{"compound": "bare TiN(100)", "system": "tricarbonyl(2,3-dimethylbutadiene)ruthenium adsorbed on a full inhibitor layer of acetic acid (bound by AcOH → C2H3O2* + ½ H2; 5.6 per nm²), less one molecule per cell,, 1.78 nm² cell, gas at 10 Pa", "method": "transition-state theory on rev-vdW-DF2//r2SCAN+rVV10", "remark": "not checked against measurements; with estimated vibrations", "log10 θeq of the intact molecule at 250 °C, neglecting reactions": -7.1}
{"compound": "gas-phase dissociative electron attachment e⁻ + SbMe2(iPr) → SbMe(iPr)⁻ + CH3", "method": "ωB97M-V//ωB97X-D3(BJ)", "remark": "not checked against measurements", "thermochemical threshold at 0 K [eV]": 1.58}
{"compound": "Zr3As2", "space_group": "Pnma", "system": "r2SCAN-relaxed structure, b < c < a", "method": "HSE06 + Boltzmann transport with a constant mean free path", "remark": "not checked against measurements", "three-axis-averaged transverse orbital Δρ/ρ(0) at Bℓ = 100 T nm (ℓ the mean free path) [%]": 5.1, "three-axis-averaged transverse orbital Δρ/ρ(0) at Bℓ = 1000 T nm (ℓ the mean free path) [%]": 100, "relative resistivity change from orbital motion in a longitudinal magnetic field, averaged over three axes at Bℓ = 100 T nm [%]": 2.1, "relative resistivity change from orbital motion in a longitudinal magnetic field, averaged over three axes at Bℓ = 1000 T nm [%]": 27}
{"compound": "amorphous InGaZnO_x (In/Ga/Zn molar ratio 2/1/1)", "system": "Ga atom (bonded to 5 O; 2.43 Å from the defect) at an O vacancy holding one H (charge +1; as H on metal; the missing O was bonded to 2 Ga and 1 Zn; nearest metals Ga at 1.9 Å, Zn at 1.9 Å, Ga at 2.4 Å, Ga at 2.4 Å and Ga at 3.4 Å)", "method": "r²SCAN", "remark": "not checked against measurements; a learned potential made the glass; without the cell's charged background, about 0.2 eV higher per unit of positive charge; with the core hole its sign may differ", "Ga 1s binding energy shift without final-state effects, relative to the Ga average in the defect-free film [eV]": -0.12, "change in the atom's initial-state Ga 1s binding energy on introducing the defect [eV]": 0.32}
{"compound": "otherwise H-passivated Si(001)-2×1 surface with rebonded SB steps", "system": "reaction SiH3* + H* → SiH2* + H2(g) (elimination from an adsorbed fragment; the group's H leaves with the other site's H) at two neighbouring rebonded atoms at a step's foot (Si-SiH3 and Si-H), 4.73 nm² surface cell", "method": "RPBE//r2SCAN+rVV10", "remark": "not checked against measurements", "ΔE_rxn (separated products) [eV]": 1.02, "reaction energy ΔE before by-product desorption, products adsorbed [eV]": 1.06, "desorption energy of the gaseous product [eV]": -0.04}
{"compound": "I41/amd TiO2 (anatase) as a freestanding (112) slab 6 cation layers thick", "system": "uncapped, lattice free to relax in plane, pre-relaxation areas", "method": "r2SCAN on r2SCAN+rVV10 geometries", "remark": "not checked against measurements; these methods wrongly put other TiO2 phases below rutile", "energy above the bulk P42/mnm rutile phase [meV per cation]": 253.7, "bulk transformation energy from rutile (P42/mnm) to the polymorph from which the slab was cut [meV per cation]": -42.5}
{"compound": "gas-phase reaction Mo(O)HBr2 → MoOBr + HBr", "method": "transition-state theory on ωB97M-V//PBE0-D3(BJ)", "remark": "not checked against measurements; the saddle lies below the separated products; the products need a change of spin", "lg(k∞/s⁻¹) at T = 200 °C": -9.6, "lg(k∞/s⁻¹) at T = 300 °C": -5.1, "lg(k∞/s⁻¹) at T = 400 °C": -2.3}
{"compound": "product-complex minimum on the gas-phase potential energy surface for CH3CH2SH + Si(OCH3)(OSiH3)3 → Si(OH)(OSiH3)3 + CH3CH2SCH3", "system": "singlet; second reactant: a molecular model of a methoxy group; surface modeled: silica", "method": "r2SCAN-D4//ωB97X-D3(BJ)", "remark": "not checked against measurements", "298 K enthalpy referenced to the isolated reactants [kJ mol⁻¹]": -81.8}
{"compound": "TiF4* + AlCl3* -> AlCl3F* + TiF3* on γ-TiAl(110) with Al termination", "method": "rev-vdW-DF2", "Ti-F separation at the saddle point for the dissociating bond [Å]": 2.91, "r(F···Al) of the newly forming bond in the transition structure [Å]": 2.06, "abs(ν_imag) at the TS, rigid slab [cm^-1]": 79, "net charge on the adsorbate at the saddle point (Bader partitioning) [e]": -3.40, "zero-point energy correction to the forward activation energy [eV]": -0.02}
{"compound": "vacant O site near the boundary between non-crystalline HfO2 and non-crystalline SiO2", "system": "2.0 Å into the amorphous HfO2 from interface 1, total charge +2, reaction: H in the O vacancy + H on a nearby anion → the vacancy + H2", "method": "r²SCAN", "remark": "one path at one site in one model; may include a change elsewhere in the stack; only H's modes are counted; not checked against measurements", "ΔE_ZPE‡ (forward, H) [eV]": -0.128, "ZPE correction to the forward barrier (D) [eV]": -0.091, "ZPE correction to the reverse activation energy (H) [eV]": -0.068, "ΔZPE‡_rev (D) [eV]": -0.048, "zero-point energy contribution to ΔE of reaction, with hydrogen [eV]": -0.061, "ΔZPE of reaction for D [eV]": -0.043}
{"compound": "breakdown of (CH3)2NNH2 already adsorbed on tungsten (110) into N(CH3)2* and NH2*", "method": "optB88-vdW//rev-vdW-DF2", "remark": "not checked against measurements", "reaction energy for separately adsorbed reactants and products [eV]": -2.40}
{"compound": "zinc-blende InSb", "space_group": "F-43m", "system": "interstitial Ru", "method": "HSE", "remark": "an unsure finite-size correction; a lower state may be missing; spin-orbit coupling matters here, and is left out; a less sure level; less sure for a partly filled d or f shell; the guest may have taken a host atom's site; this method missed its lab check", "E(+/0) - E_VBM [eV]": 0.22, "E_CBM - E(+/0) [eV]": 0.14}
{"compound": "non-crystalline In-Ga oxide of metal composition In:Ga = 1:5", "system": "Ga atom (neighbours O at 1.81, 1.85, 1.85 and 1.87 Å; nearest metal Ga at 3.03 Å; 4.96 Å from the defect) at an O vacancy holding one H (charge 0; as H on metal; the missing O was bonded to 1 In and 3 Ga; nearest metals Ga at 1.9 Å, Ga at 2.1 Å, In at 2.3 Å, Ga at 2.3 Å and In at 3.5 Å)", "method": "LAK on r2SCAN geometries", "remark": "not checked against measurements; a learned potential made the glass; it may ionize in a larger cell; the isotropic part lacks core polarization; this form is never the stable one in HSE06", "⁶⁹Ga isotropic hyperfine coupling constant [MHz]": 123, "smallest-magnitude principal value of the ⁶⁹Ga hyperfine tensor [MHz]": 118, "⁶⁹Ga HFC tensor principal value of intermediate magnitude [MHz]": 119, "gallium-69 principal hyperfine parameter A of largest magnitude [MHz]": 133}
{"compound": "zinc-blende Ge0.5Si0.5", "system": "Mn_Ge", "method": "HSE", "remark": "this method missed its lab check", "highest stable charge state [e]": 0.00}
{"compound": "adsorbate-free Si(001)-(2×1) with one As atom immediately below the reaction site", "system": "reaction AsH3(g) → AsH2* + H* (dissociative adsorption) at the two atoms of one dimer (bare Si and bare Si), 2.36 nm² surface cell", "method": "transition-state theory on RPBE//r2SCAN+rVV10", "remark": "r2SCAN+rVV10 missed its lab check on barriers", "log10 of the reaction rate per free site in s⁻¹ from the gas at 1 Torr and 400 °C": 0.3, "log10 of the reaction rate per free site in s⁻¹ from the gas at 1 Torr and 600 °C": 0.9, "log10 of the reaction rate per free site in s⁻¹ from the gas at 1 Torr and 800 °C": 1.2, "log10 of the reaction rate per free site in s⁻¹ from the gas at 1 Torr and 1000 °C": 1.5}
{"compound": "CH3CH(CH3)NC(CH3)N* + O* → CH3C(CH3)NC(CH3)N* + OH* step on the (111) surface of Cu", "method": "rev-vdW-DF2", "C-H separation at the saddle point for the dissociating bond [Å]": 1.38, "r(H···O) of the newly forming bond in the transition structure [Å]": 1.21, "abs(ν_imag) at the TS, rigid slab [cm^-1]": 1363, "net charge on the adsorbate at the saddle point (Bader partitioning) [e]": -1.50, "zero-point energy correction to the forward activation energy [eV]": -0.17}